{"compound": "Sc3Se(001) surface", "space_group": "Cmcm", "system": "film 8.5 angstroms in thickness", "method": "vdW-DF3-opt2", "density of states within about 0.2 eV of the Fermi level [states/eV per atom]": 1.338}
{"compound": "TaV5C4(100) surface", "space_group": "C2/m", "system": "film 18.4 angstroms in thickness", "method": "HSE06 hybrid DFT", "density of states within about 0.2 eV of the Fermi level [states/eV per atom]": 0.427}